Simulation summary

## SnSi₂O₆ (No. 21)
DFT (PBE) results
V/N: 16.7 A^3/atom

## In3Ga2P2As3 (R3m)
r2SCAN meta-GGA results
V/N: 25.1 A^3/atom